DFT results

PBEsol run on N3 Nb2 Ta3 V1 [#8] finished: electronic density of states near the Fermi level (within about 0.4 eV) = 0.452 states/eV per atom, enthalpy of mixing ΔH_mix from the Cm end members TaNbN and TaVN = 9.003 meV atom⁻¹
N12 run on Ge4 Ru2 Y3 (010) [#12], 6.4 Å film finished: vacuum work function = 3.6 eV
HSE06 run on Au1 O1 (110) [#14], 10.9 Å film (remark: doubtful: it includes the strain energy of another functional's geometry) finished: surface energy σ = 1.1 J/m²
PBEsol run on C1 Sc2 (10-10) [#164], 11.4 Å film finished: electronic density of states near the Fermi level (within about 0.2 eV) = 1.041 states/eV per atom
r²SCAN run on Al3 As6 B2 In1 [#1], silicon at the boron position (Si_{B}) (site 1 of 2), 1 in 4 finished: energy of substitution = -0.8 eV
LDA run on Cu2 La1 Mg1, film with its surfaces parallel to the (10-10) planes, about 8 Å thick finished: electronic density of states near the Fermi level (within about 0.2 eV) = 0.701 states/eV per atom
PBEsol run on Ga2 Ni5 Si1 [#139], neutral silicon-site vacancy (V_{Si}), 32-atom cell (remark: doubtful: the average over energy may be far from the value at the Fermi level itself, and can even change the other way) finished: electronic density of states near the Fermi level (within about 0.4 eV) = 0.799 states/eV per atom
HSE12s run on Ag2 Ta3, film with its surfaces parallel to the (110) planes, about 7 Å thick, with Cd for the outermost Ag finished: vacuum work function = 4.6 eV
r²SCAN run on C2 Cr1 N4 Ti5 [#1], neutral titanium-site vacancy (V_{Ti}) (site 1 of 5), 24-atom cell, from the pure elements finished: formation enthalpy = 5.2 eV
PBEsol run on Cs2 F5 Hg1 [#123], indium at the mercury position (In_{Hg}), 1 in 4 finished: electronic density of states near the Fermi level (within about 0.4 eV) = 0.313 states/eV per atom
r2SCAN+rVV10 run on Mn1 O6 Sn1 Y2 [#146], bismuth at the yttrium position (Bi_{Y}) (site 2 of 2), 1 in 8 finished: theoretical largest energy gap near the Fermi level = 1.850 eV, theoretical energy of the lowest unoccupied state relative to the highest occupied state = 1.850 eV
BEEF-vdW run on Ag7 Cu2 (100) [#12], 4.3 Å film finished: vacuum work function = 4.6 eV